First-principles data

Compound	Space group	Functional	Result
hexagonal YNi$_{6}$P$_{4}$	P-6m2	rVV10	density of states within about 0.4 eV of the Fermi level 0.585 states/eV per atom
trigonal Li$_{3}$AlGa$_{2}$O$_{6}$	P-31m	GGA-PBEsol	theoretical smallest direct gap 4.724 eV